r²SCAN run on La(SeO3)Cl [Pnma] finished: Cl-site Vzz = 3.51 ×10²¹ V/m², EFG asymmetry parameter η at the Cl site = 0.40, magnitude of CQ(Cl) = 6.93 MHz, highest nuclear quadrupole resonance frequency of chlorine = 3.55 MHz